Calculated properties

| Compound | System | Method | Remark | log10 of the first-order rate constant in s⁻¹ for barrier crossing from the adsorbed state at 300 °C | log10 of the first-order rate constant in s⁻¹ for barrier crossing from the adsorbed state at 400 °C |
|---|---|---|---|---|---|
| (101) surface of α-cristobalite SiO2 with 4.9 Q³ silanols per nm² | reaction O-Si(NCO)3* + H2O → O-Si(NCO)2(OH)* + HNCO (co-reactant's ligand exchange; following O-H* + Si(NCO)4 → O-Si(NCO)3* + HNCO; the grafted Si is bonded to one O of the surface), computational cell spanning 1.63 nm^2 | transition-state theory on r²SCAN+rVV10 | this method missed its lab check on barriers | 3.8 | 4.8 |